DFT results

r2SCAN+D3(BJ) run on Al5PAsSb3 [Imm2], at 3 GPa finished: calculated band gap = 1.16 eV
PBEsol run on SnSiGe2 [Fmm2] finished: average DOS within approximately ±0.2 eV of the Fermi level = 0.057 states/eV per atom
PBEsol run on BaSnS3 [C2/m] finished: formation enthalpy = -1.15 eV per atom
rSCAN run on Sr2SSe [P4/mmm] finished: calculated lowest direct bandgap = 2.773 eV
PBEsol run on NbMo [Cmmm] finished: polycrystalline transverse sound velocity = 2.923 km/s, Debye characteristic temperature from elastic data = 385.8 K; vs expt.: Nb0.5Mo0.5 (alloy, bcc, Im-3m): Debye temperature = 380 K (calorimetric)
HSE12s run on MgIn2SnN4 [I-42m] finished: effective mass of electrons = 0.14 m_e
AM05 run on SnPtO4 (tin platinum oxide) [P2/m] finished: frequency of the lowest Γ-point optical mode (negative values denote imaginary frequencies) = 158.5 1/cm
PBEsol run on ScSb2SeS3Br [Cm] finished: bulk modulus B = 31 GPa